PBEsol gives rhombohedral PRhF$_6$ (R$\bar{3}$) a net magnetic moment μ of 0.25 μB/atom.
rev-vdW-DF2 gives Co2Pt8ZnCd (I4/mmm) (at 5 GPa) a net magnetic moment μ of 0.44 μB/atom.
r²SCAN+rVV10 predicts that monoclinic NiGa$_2$S$_4$ (C2/m) (uniaxial strain ε = -3% along [010]) has a net magnetic moment μ of 0.00 μB/atom.
r²SCAN+rVV10 gives tetragonal ZrNbMn$_2$ (P4/mmm) a net magnetic moment μ of 0.14 μB/atom.
v2-sregTM predicts that orthorhombic Cu$_2$SnSiO$_6$ (Pmm2) (remark: not the ground state) has a net magnetic moment μ of 0.20 μB/atom.
r²SCAN predicts that orthorhombic CrAu$_5$ (Cmmm) has a net magnetic moment μ of 0.00 μB/atom.
PBEsol+SOC gives L21 CrCo$_2$Al a net magnetic moment μ of 0.75 μB/atom. When it is measured, the saturation moment per atom is 0.388 μB (ground state).
r²SCANh gives NaRuF₆ (R3̄) (-1% biaxial strain parallel to (0001)) a net magnetic moment μ of 0.38 μB/atom.